Computed values

tetragonal FrLiMgTe2 (space group I-4m2), (100) facet, slab thickness = 6.9 Å by HSE06 → surface energy per unit area 0.43 J/m²
tetragonal La2Rh4ZnGa3 (space group P-4m2), neutral gallium monovacancy (5-fold site), cell size N_atoms = 30 by r2SCAN → average nearest-neighbor outward relaxation at the defect site -0.439 angstrom, maximum atomic displacement in the host lattice 1.261 angstrom
orthorhombic CsAlH2 (space group Cmcm) by r2SCAN+SOC → hole conductivity effective mass (directional harmonic mean) 0.306 m0
Sc2NO (space group R-3m), Zr substituting for Sc, 1 in 26 by r2SCAN → density of states N(E) averaged over approximately E_F ± 0.4 eV 0.261 states/eV per atom
rhombohedral Pt2AuCu (space group R-3m) by PET-OMAD-S (machine-learned potential) (remark: without LO-TO splitting) → highest Γ-point phonon frequency 240 cm⁻¹
monoclinic Mg2Y3Au3Zn (space group Cm) by HSE06 → density of states N(E) averaged over approximately E_F ± 0.4 eV 0.607 states/eV per atom
tetragonal La4SnPbGe4 (space group P4/m) by PET-MAD-S 1.6 (machine-learned potential) → bulk modulus B_0 55 GPa
tetragonal Cd4SnSe5 (space group I4/mmm), (100) facet, slab thickness = 8.0 Å by PBEsol → IP 5.20 eV
rhombohedral Cd2Zn5S6Se (space group R3m), neutral antisite cadmium on the zinc sublattice (site 1 of 5), cell size N_atoms = 42 by r2SCAN → average nearest-neighbor outward relaxation at the defect site 0.156 angstrom, maximum atomic displacement in the host lattice 0.158 angstrom
La4HfAs5 (space group I4), (100) surface, 9.4 Å film by HISS → calculated energy band gap 0.00 eV
orthorhombic Co3Cu2Al8 (space group Cmmm), (110) facet, slab thickness = 13.1 Å by r2SCAN → average nearest-neighbor distance ⟨d_NN⟩ 2.401 angstrom, vertical distance between the film's topmost and bottommost nuclei 11.44 angstrom, closest atom–atom distance 2.316 angstrom
monoclinic Hf3S2Se2Te2 (space group C2) by mBEEF → electron effective mass 0.51 m0
monoclinic AgCd2GaS2Se2 (space group Cm), bismuth-on-selenium substitution (next to 3 Cd and 1 Ga), sublattice concentration 1/8 by PBEsol (remark: doubtful: the moment doesn't fit the electron count, so bands are partly filled on this k-mesh) → calculated energy separation between the highest filled and lowest empty states 0.000 eV
rhombohedral KInSbH (space group R3m), neutral antimony monovacancy, cell size N_atoms = 52 by HSE06 (remark: doubtful) → total spin moment m_s of the cell 1 Bohr magnetons
LuBiO3 (space group R3c), (11-20) surface, 11.8 Å film by PET-MAD-S 1.6+D3(BJ) (machine-learned potential) → surface energy per unit area 1.32 J/m²
monoclinic Hf3ZrS2Se6 (space group Pm) by HSE06+D3 → avg. interlayer spacing 6.290 angstrom
orthorhombic TiPtSi2 (space group Pmn21) by r2SCAN → density of states N(E) averaged over approximately E_F ± 0.2 eV 0.380 states/eV per atom
HfTi3Cu2 (space group P4mm), neutral Hf-on-Cu antisite (13-fold site), 24-atom cell, from the pure elements by HSE06 (remark: doubtful: it includes the strain energy of another functional's geometry) → formation energy E_f 2.55 eV
KNa2VO4, (100)-oriented slab, thickness t ≈ 14 Å (ordered-cell indices), Se substitution at the outermost O sites by HSE12 → calculated minimum direct band gap 2.981 eV
monoclinic W3TaNb2Pt6 (space group C2/m) by SCAN (remark: doubtful: it includes the strain energy of another functional's geometry) → formation enthalpy -0.56 eV/atom
hexagonal Lu3Ni2PdPb3 (space group P-62m) by r2SCAN → density of states N(E) averaged over approximately E_F ± 0.4 eV 0.427 states/eV per atom, ΔH_mix relative to LuNiPb (P-62m) and LuPdPb (P-62m) 27.99 meV atom⁻¹
rhombohedral V2Mn3CoSi2 (space group R3m), gallium-on-cobalt substitution, sublattice concentration 1/4 by HSE06 → density of states N(E) averaged over approximately E_F ± 0.4 eV 0.051 states/eV per atom
triclinic BaPdI4O12 (space group P1), fluorine-on-oxygen substitution (site 4 of 12), F doping level: 8.33% by PBEsol → total spin moment m_s of the cell 1 Bohr magnetons
hexagonal W2TiMoTe8 (space group P-6m2), neutral antisite titanium on the tungsten sublattice, 36-atom cell, μ_i = μ_i(pure element) by r2SCAN+rVV10 → formation energy E_f -1.37 eV